First-principles data

[SevenNet-0 (machine-learned potential)] trigonal BiIr2O6 (P-31m, trigonal) (remark: not the ground state; without LO-TO splitting): maximum zone-center phonon frequency (no LO-TO splitting) = 546 cm-1
[PET-OMat-S (machine-learned potential)] Ta2Co3Sn (P63/mmc) (remark: without LO-TO splitting): maximum zone-center phonon frequency (no LO-TO splitting) = 354 cm-1
[PBEsol] Ti4NiGe3 (I4/mcm) (remark: without LO-TO splitting): maximum zone-center phonon frequency (no LO-TO splitting) = 346 cm-1
[PBEsol] tetragonal MoW2Ge3Si3 (I4mm, tetragonal) (remark: without LO-TO splitting): maximum zone-center phonon frequency (no LO-TO splitting) = 405 cm-1
[PBEsol] orthorhombic AuBa2Se (Pmmn, orthorhombic) (remark: without LO-TO splitting): maximum zone-center phonon frequency (no LO-TO splitting) = 120 cm-1
[PBEsol] tetragonal NbCoGe2 (P4/nmm, tetragonal) (remark: without LO-TO splitting): maximum zone-center phonon frequency (no LO-TO splitting) = 318 cm-1
[SevenNet-0 (machine-learned potential)] Ti2MoGe2 (P4/mbm) (remark: without LO-TO splitting): maximum zone-center phonon frequency (no LO-TO splitting) = 269 cm-1
[MACE-MPA-0 (machine-learned potential)] HfTi2N (Cmmm) (remark: without LO-TO splitting): maximum zone-center phonon frequency (no LO-TO splitting) = 462 cm-1
[EAM (force field)] tetragonal AuPtW (P4/nmm, tetragonal) (remark: doubtful: it relaxed to a cell whose proportions differ from the given one's by over 8%; without LO-TO splitting): maximum zone-center phonon frequency (no LO-TO splitting) = 168 cm-1
[PBEsol] tetragonal CuSr2O2ClI (I4mm, tetragonal) (remark: without LO-TO splitting): maximum zone-center phonon frequency (no LO-TO splitting) = 494 cm-1
[PBEsol] hexagonal Ga3Cu3Rh (P63/m, hexagonal) (remark: without LO-TO splitting): maximum zone-center phonon frequency (no LO-TO splitting) = 257 cm-1
[PET-OMat-S (machine-learned potential)] tetragonal AgVZr (P4/nmm, tetragonal) (remark: without LO-TO splitting): maximum zone-center phonon frequency (no LO-TO splitting) = 254 cm-1